First-principles data

We ran revTPSS on a freestanding sheet of MoTe2 (P-6m2) (1 layer) and found that its conduction-band effective mass is 0.52 m₀.
We ran PBEsol on AgNaF2 (R-3m) and found that its conduction-band effective mass is 0.93 m₀.
When Zn4SSePoTe (I-4) is calculated with LDA, the conduction-band effective mass is 0.06 m₀.
We ran vdW-DF-cx on a freestanding sheet of Mo2WS5Te (Cm) (2 layers) and found that its conduction-band effective mass is 0.51 m₀.
When LiAlSe2 (I-42d) is calculated with PBEsol, the conduction-band effective mass is 0.40 m₀.
When LaSbO4 (C2/c) is calculated with r2SCAN+D4, the conduction-band effective mass is 0.46 m₀.
When SnTiS3Se (Pm) is calculated with GLLB-SC, the conduction-band effective mass is 1.03 m₀.
When a freestanding sheet of InSbSe3 (Cmc2_1) (1 layer) is calculated with r2SCAN+D3(BJ), the conduction-band effective mass is 0.26 m₀.